DFT results

| compound | space group | system | method | remark | result |
|---|---|---|---|---|---|
| cubic zirconium(IV) carbide | Fm-3m | (210) cleavage, interlayer spacing 1.05 Å at the cut, mixed Zr/C termination on both faces | DFT-r2SCAN | - | rigid separation energy (at a rigid opening of 0.15 Å) 0.162 J/m²; rigid separation energy (at a rigid opening of 0.3 Å) 0.550 J/m²; rigid separation energy (at a rigid opening of 0.45 Å) 1.056 J/m²; rigid separation energy (at a rigid opening of 0.6 Å) 1.607 J/m²; rigid separation energy (at a rigid opening of 0.8 Å) 2.338 J/m²; rigid separation energy (at a rigid opening of 1.05 Å) 3.168 J/m² |
| hexagonal tantalum(III) nitride | P-6m2 | decohesion at a (10-10) layer of chlorine atoms substituting for nitrogen, WC-type structure, 2.95 Cl per nm² or 1 per 4 primitive surface cells, neutral cell, cleaved between planes 1.70 Å apart, N-terminated on one side and Ta-terminated on the other | DFT-r2SCAN | r2SCAN probably overstates the clean faces' magnetism | rigid separation energy (at a rigid opening of 0.25 Å) 0.601 J/m²; rigid separation energy (at a rigid opening of 0.45 Å) 1.543 J/m²; rigid separation energy (at a rigid opening of 0.65 Å) 2.527 J/m²; rigid separation energy (at a rigid opening of 0.9 Å) 3.560 J/m²; rigid separation energy (at a rigid opening of 1.4 Å) 4.348 J/m²; rigid separation energy (at a rigid opening of 2.2 Å) 4.390 J/m² |
| Re | P63/mmc | cleavage on the (0001) plane, cut between atomic planes 2.23 Å apart | DFT-r2SCAN | in r2SCAN the structure is unstable, or nearly so, even before it's strained | rigid separation energy (at a rigid opening of 1.05 Å) 3.704 J/m²; rigid separation energy (at a rigid opening of 1.4 Å) 4.625 J/m²; rigid separation energy (at a rigid opening of 1.9 Å) 5.412 J/m²; rigid separation energy (at a rigid opening of 2.6 Å) 5.903 J/m²; rigid separation energy (at a rigid opening of 3.6 Å) 6.100 J/m²; rigid separation energy (rigidly separated, far apart) 6.156 J/m² |
| Ru | P63/mmc | cleavage through a sheet of Ta on Ru sites in the (0001) plane, 5.26 Ta per nm² or 1 per 3 primitive cells of the plane, neutral cell, cut between atomic planes 2.13 Å apart | DFT-r2SCAN | - | rigid separation energy (at a rigid opening of 2.2 Å) 5.234 J/m²; rigid separation energy (rigidly separated, far apart) 5.748 J/m² |